FeB-type TiSi in Pnma; DFT (PBEsol); electronic density of states near the Fermi level (within about 0.4 eV) 0.412 states/eV per atom
Pt3CoSi4 in Cm, No. 8; DFT (PBEsol); electronic density of states near the Fermi level (within about 0.4 eV) 0.256 states/eV per atom
Ti2VCN2 in P3m1, No. 156, neutral v_N (next to 3 Ti and 3 V), 24 atoms per supercell; DFT (PBEsol); electronic density of states near the Fermi level (within about 0.4 eV) 0.443 states/eV per atom
Li2Mg3As2S in P4/mmm, neutral Mg vacancy (6-fold site), 32-atom cell; RPBE; electronic density of states near the Fermi level (within about 0.4 eV) 0.317 states/eV per atom
HfZrN2 in P-1, Pb substituting for Zr, 1 in 8; r2SCAN meta-GGA; electronic density of states near the Fermi level (within about 0.4 eV) 0.277 states/eV per atom
V2TaTiC4 in P2/c, No. 13, Cr_V (site 2 of 2), doped with 25% chromium; DFT (PBEsol); electronic density of states near the Fermi level (within about 0.4 eV) 0.453 states/eV per atom; total magnetization of the cell 0.000 μ_B; maximum site-projected spin moment 0.000 μ_B
PdNi in C2/m, neutral Pd vacancy (next to 10 Ni and 2 Pd), 24-atom cell; DFT (PBEsol); electronic density of states near the Fermi level (within about 0.4 eV) 1.455 states/eV per atom; spin polarisation in the vicinity of the Fermi level -57.26 %; total magnetization of the cell 12.23 μ_B; maximum site-projected spin moment 0.862 μ_B
NaCdO2 in R-3m, No. 166, Mn_Cd, doped with 25% manganese; r2SCAN meta-GGA (remark: doubtful); electronic density of states near the Fermi level (within about 0.4 eV) 0.401 states/eV per atom; spin polarisation in the vicinity of the Fermi level 74.78 %